DFT results

compound	functional	remark	Pt_Cu–V_Cu pair migration barrier [eV]
Pt diffusion in bulk fcc Cu	PBEsol	the same calculation in r2SCAN missed its lab check	1.21